crystal  system  method  distance from the Hf center to the coordinated carboxyl oxygen [Å]  Hf–N_amine bond distance [Å]  shortest Hf–OH bond length [Å]  longest Hf–OH bond [Å]  Hf–OH2 bond length [Å]
[Hf(C₃H₆NO₂)(OH)₃(H₂O)](aq)  distorted octahedral, singlet, ligand bound by 1 amine N and 1 carboxyl O; ligand, in any protonation state: L-alaninate  B3LYP-D4/C-PCM with no outer waters  2.151  2.386  2.000  2.020  2.355